{"compound": "V_O in low-density a-InGaZnO4 (5.24 g/cm³)", "system": "168-atom sample no. 3", "method": "DD-PBE0 + transition-state theory with r2SCAN prefactors", "remark": "a learned potential made the glass; not checked against measurements; corrected for the glass's own relaxation", "activation energy of the defect's diffusivity at charge +2, 100 to 400 °C [eV]": 1.87, "base-10 logarithm of the diffusivity prefactor D0 in cm²/s in the +2 charge state, 100–400 °C": 0.9}